| Compound | Space group | Case | Functional | Remark | net magnetic moment μ [μ_B/atom] |
|---|---|---|---|---|---|
| FeOCl | Pmmn, no. 59 | two-dimensional (2D) nanosheet, 2 layers | DFT (LDA) | - | 1.32 |
| Fe3Ga | - | (111) slab, about 8 Å thick, with Pt for the outermost Fe | DFT (LDA) | - | 1.02 |
| HfVO4 | P21/c, no. 14 | - | DFT (r2SCAN) | - | 0.17 |
| LaMn2Si2 | I4/mmm | (101) surface, 3.7 Å film | BLYP | - | 1.16 |
| TiRuO4 | Cmmm | (010) surface, 6.6 Å film | hybrid DFT (HSE06) | - | 0.33 |
| Fe5PtNi4 | Pmmm | (110) surface, 8.4 Å film | DFT (r2SCAN) | - | 1.82 |
| CrPtTe2(11-20) | P-3m1, no. 164 | 6.2 Å film | WC | - | 0.84 |
| Fe2CoNi(100) | Imm2, no. 44 | 6.2 Å film | DFT-PBE | - | 2.00 |
| MnCo | P-6m2 | (11-20) surface, 6.1 Å film | DFT-PBEsol | doubtful | 0.81 |
| NiFe(110) | P4/nmm, no. 129 | 5.3 Å film | DFT-PBE | - | 1.77 |
| Cd2FeCoBr8 | - | two-dimensional (2D) nanosheet | DFT (r2SCAN) | doubtful: the cell isn't fully relaxed | 0.58 |
| Fe2PtNi | Pmmm | (110) surface, 4.2 Å film | DFT-PBEsol | - | 1.78 |
| Ni3Fe | - | (111) slab, about 8 Å thick, with Pd for the outermost Ni | DFT (r2SCAN) | - | 1.18 |
| MnFeO3 | R3c | - | DFT (LDA) | not the ground state | 0.00 |
| FeCl2(100) | P42/mnm, no. 136 | 8.9 Å film | DFT-PBE | not the ground state | 1.33 |
| GdRuPdSi2(100) | I-4m2, no. 119 | 4.1 Å film | DFT-PBE | - | 1.40 |
| KCrS2 | R-3m, no. 166 | - | DFT (r2SCAN) | - | 0.75 |
| Rb2ZnNiCl6 | P-3m1, no. 164 | - | DFT-PBEsol | - | 0.20 |
| La6TiVO12 | P-62m, no. 189 | - | LAK | - | 0.10 |
| YFePt4 | P-6m2, no. 187 | - | DFT-PBEsol | - | 0.44 |
| CoCu2(001) | I4/mmm, no. 139 | 16.9 Å film | DFT-PBE | - | 0.56 |
| FeNi6 | C2/m | - | DFT-PBEsol | - | 0.93 |
| Mn2CuAuIn8 | P422, no. 89 | - | DFT-PBEsol | not the ground state | 0.51 |
| FePd(11-20) | R-3m, no. 166 | 5.3 Å film | DFT-PBE | - | 1.64 |